Within rev-vdW-DF2, a bilayer of GaSe-type GaInSe2 (Se-Ga-In-Se from the bottom) in AbbA CbbC stacking (registry given bottom first, anions in caps) (remark: not checked against measurements) is found to have a valence-band maximum (VBM) vs. vacuum above the slab of -5.935 eV and a CB edge position vs. top vacuum level of -5.030 eV.